DFT results

* C42H18F8O4 [P-1, no. 2]: r²SCAN r2SCAN-calculated gap in the absence of spin-orbit effects 1.11 eV
* RbNaSe [P4/nmm, no. 129]: r²SCAN r2SCAN-calculated gap in the absence of spin-orbit effects 2.65 eV